First-principles data

## H transfer to the surface, SiHOC(CH<sub>3</sub>)(CHC(CH<sub>3</sub>)(O))* → SiOC(CH<sub>3</sub>)(CHC(CH<sub>3</sub>)(O))* + H*, on Rh(111)
harmonic transition-state theory on rev-vdW-DF2 results
remark: this method missed its lab check on barriers
log10(k<sub>1</sub>/s⁻¹), forward step, T = 200 °C: 11.4
log10(k<sub>1</sub>/s⁻¹), forward step, T = 300 °C: 11.7
log10(k<sub>1</sub>/s⁻¹), forward step, T = 400 °C: 12.0
log10(k<sub>rev</sub>/s⁻¹) at 300 °C, per site at unit coverages: 10.3

## the reaction IrH* + H* → Ir* + H2* on Ir(111)
harmonic transition-state theory on r2SCAN+rVV10//rev-vdW-DF2 results
remark: the same calculation in rev-vdW-DF2 missed its lab check on barriers; probably too high; no saddle, and the path may rise further
common logarithm of the rate constant of the forward reaction in s⁻¹ per site, at 200 °C and unit coverages: 2.4
common logarithm of the rate constant of the forward reaction in s⁻¹ per site, at 300 °C and unit coverages: 4.8
common logarithm of the rate constant of the forward reaction in s⁻¹ per site, at 400 °C and unit coverages: 6.4
log10(k<sub>rev</sub>/s⁻¹) at 300 °C, per site at unit coverages: 12.5